r2SCAN gives YbCmO4 (R-3m) a 450 nm reflectance of 17 %, a 550 nm reflectance of 25 %, a 633 nm reflectance of 21 % and a 650 nm reflectance of 21 %.

r2SCAN gives LaMgFeAl2 (P4/mmm) a 450 nm reflectance of 46 %, a 550 nm reflectance of 49 %, a 633 nm reflectance of 45 % and a 650 nm reflectance of 45 %.

r2SCAN gives La2NiIr (P2_1/m) a 450 nm reflectance of 54 %, a 550 nm reflectance of 58 %, a 633 nm reflectance of 59 % and a 650 nm reflectance of 59 %.

r2SCAN gives Zr2Nb2Pt (I4/mmm) a 450 nm reflectance of 58 %, a 550 nm reflectance of 61 %, a 633 nm reflectance of 66 % and a 650 nm reflectance of 66 %.

r2SCAN predicts that Ti4Rh7Si6 (Im-3m) has a 450 nm reflectance of 51 %, a 550 nm reflectance of 56 %, a 633 nm reflectance of 52 % and a 650 nm reflectance of 52 %.

r2SCAN gives SrAg2Ga (P6_3/mmc) a 450 nm reflectance of 58 %, a 550 nm reflectance of 51 %, a 633 nm reflectance of 62 % and a 650 nm reflectance of 67 %.

r2SCAN predicts that Nb6P2N (C2/m) has a 450 nm reflectance of 55 %, a 550 nm reflectance of 56 %, a 633 nm reflectance of 57 % and a 650 nm reflectance of 57 %.

r2SCAN predicts that ZnIn2Ga2 (R-3m) has a 450 nm reflectance of 91 %, a 550 nm reflectance of 91 %, a 633 nm reflectance of 91 % and a 650 nm reflectance of 91 %.

r2SCAN gives NiPtZn2 (Fm-3m) a 450 nm reflectance of 57 %, a 550 nm reflectance of 54 %, a 633 nm reflectance of 50 % and a 650 nm reflectance of 51 %.

r2SCAN predicts that Sc2ZrTiP4 (P2/m) has a 450 nm reflectance of 39 %, a 550 nm reflectance of 40 %, a 633 nm reflectance of 38 % and a 650 nm reflectance of 38 %.

r2SCAN gives RuPt2Al3 (P4/mmm) a 450 nm reflectance of 43 %, a 550 nm reflectance of 58 %, a 633 nm reflectance of 57 % and a 650 nm reflectance of 58 %.

r2SCAN gives Ca2RhC2 (P-3m1) a 450 nm reflectance of 38 %, a 550 nm reflectance of 44 %, a 633 nm reflectance of 32 % and a 650 nm reflectance of 30 %.

r2SCAN gives AuGa (Pnma) a 450 nm reflectance of 73 %, a 550 nm reflectance of 73 %, a 633 nm reflectance of 74 % and a 650 nm reflectance of 74 %.

r2SCAN gives NbRhGa2 (P4/mmm) a 450 nm reflectance of 45 %, a 550 nm reflectance of 54 %, a 633 nm reflectance of 53 % and a 650 nm reflectance of 53 %.

r2SCAN predicts that BaSrAgSn (F-43m) has a 450 nm reflectance of 60 %, a 550 nm reflectance of 47 %, a 633 nm reflectance of 37 % and a 650 nm reflectance of 42 %.

r2SCAN predicts that Ti6GeTe2 (P-62m) has a 450 nm reflectance of 48 %, a 550 nm reflectance of 56 %, a 633 nm reflectance of 58 % and a 650 nm reflectance of 58 %.